DFT results

Crystal & Symmetry & Case & Method & Remark & Highest optical phonon frequency at Γ [cm-1] \\
\hline
Ba$_{2}$AgSb & #160 & - & DFT (PBEsol) & without LO-TO splitting & 111 \\
Cu$_{3}$BS$_{4}$ & #121 & - & MACE-MPA-0 (machine-learned potential) & without LO-TO splitting & 510 \\
lead monoxide (PbO) & #62 & P = 1 GPa & DFT-LDA & without LO-TO splitting & 508 \\
La$_{2}$AlCd & #123 & - & HISS & without LO-TO splitting & 213 \\